DFT results

HfS2Sn (R-3m), neutral sulfur-site vacancy (VS), supercell size: 36 atoms, reference: pure elements by SG4 (remark: doubtful: it includes the strain energy of another functional's geometry) -> defect formation energy 3.65 eV
ordered Cd0.2Zn0.8S (Cm), neutral cadmium on the zinc site (CdZn) (site 1 of 4), supercell size: 30 atoms, reference: pure elements by hybrid DFT (HSE06) -> defect formation energy 0.48 eV
C3PbSi2 (P3m1), neutral carbon-site vacancy (VC) (site 4 of 6), supercell size: 36 atoms, reference: pure elements by vdW-DF-C09 (remark: doubtful: it includes the strain energy of another functional's geometry) -> defect formation energy 3.47 eV
Ga6AlAs7 (R3), neutral Ga vacancy (site 1 of 2), 42-atom cell, from the pure elements by MACE-MPA-0 (machine-learned potential) -> defect formation energy 2.25 eV
Sr2AlNbO6 (I4/m), neutral Al vacancy, 40-atom cell, from the pure elements by DFT (r2SCAN) (remark: doubtful: it includes the strain energy of another functional's geometry) -> defect formation energy 13.67 eV
Ge3SSeTe (P1), neutral Te-on-Se antisite (3-fold site), 36-atom cell, from the pure elements by PET-OMAD-S (machine-learned potential) -> defect formation energy 0.35 eV
Mg2Pd3Sc (P4/mmm), neutral hydrogen interstitial (H_i), supercell size: 24 atoms, reference: pure elements by hybrid DFT (HSE06) (remark: doubtful: it includes the strain energy of another functional's geometry) -> defect formation energy -0.15 eV
Ga7P3As3Sb (Cm), neutral P vacancy (site 2 of 3), 42-atom cell, from the pure elements by DFT (r2SCAN) -> defect formation energy 3.66 eV
Ge2Mo5Ti (P-4m2), neutral molybdenum-site vacancy (VMo) (next to 4 Ge, 8 Mo and 2 Ti), supercell size: 32 atoms, reference: pure elements by PET-OMat-S (machine-learned potential) -> defect formation energy 2.09 eV
AlNiTi2 (I4/mmm), neutral aluminum-site vacancy (VAl), supercell size: 32 atoms, reference: pure elements by PET-OMat-S (machine-learned potential) -> defect formation energy 3.13 eV
AgCu2Mg (I-4m2), neutral copper on the silver site (CuAg), supercell size: 32 atoms, reference: pure elements by hybrid DFT (HSE06) (remark: doubtful: it includes the strain energy of another functional's geometry) -> defect formation energy -0.05 eV
GeRh2Zn (Fm-3m), neutral germanium on the zinc site (GeZn), supercell size: 32 atoms, reference: pure elements by MACE-MPA-0 (machine-learned potential) -> defect formation energy 0.51 eV